Simulation summary

r²SCAN run on CoRh (P-3m1) finished: density of states within about 0.2 eV of the Fermi level = 1.135 states/eV per atom, mean Fermi velocity = 3.323 10⁵ m/s, spin polarisation near the Fermi level = -20.90 %, largest spin moment on one atom = 2.014 μB
DFT-LDA run on A15 Nb3Ir finished: density of states within about 0.2 eV of the Fermi level = 0.691 states/eV per atom